[DFT-r2SCAN] Mn₃HgTe₄ [P1, no. 1], -1.5% uniaxial deformation along [010]: longest Hg bond length in the first coordination shell = 2.841 angstrom, mean ε_trans = 0.482 %
[RPA@r2SCAN] CdCN2 [I-4m2]: formation energy per atom = 0.18 eV per atom
[PET-OMat-S (machine-learned potential)] CaZn₃V₂O₈ [R-3m, no. 166]: polycrystalline transverse sound velocity = 3.340 km s⁻¹, θD^el = 492.0 K
[HSE06+D3] LiI [P-3m1, no. 164], [1-100] axis strained by +1%, remaining dimensions unchanged: average distance from each atom to its closest neighbor = 2.743 angstrom, shortest I nearest-neighbour distance = 2.743 angstrom, longest I bond length in the first coordination shell = 2.819 angstrom
[DFT (LDA)] BaAlP2O8 [P-3m1] (remark: without LO-TO splitting): maximum zone-center phonon frequency (no LO-TO splitting) = 1083 1/cm
[DFT-r2SCAN] Ir₄Sb₄Se₃S [R3, no. 146]: wavenumber of the lowest-lying optical phonon at the Brillouin zone centre (negative if imaginary) = 103.9 1/cm
[AFQMC] NaLiO₂ [P6₃/mmc, no. 194]: cohesive energy = 3.446 eV per atom
[GFN1-xTB (tight binding)] Ga₄PAs₂Sb [R3m, no. 160] (remark: without LO-TO splitting): maximum zone-center phonon frequency (no LO-TO splitting) = 325 1/cm